{"formula": "tetragonal Ba2Au4Zn3In", "sg": "No. 115", "xc": "r2SCAN meta-GGA", "hyperbolic window width [eV]": 0.00, "average interband ε₂ between 800 and 2500 nm": 41}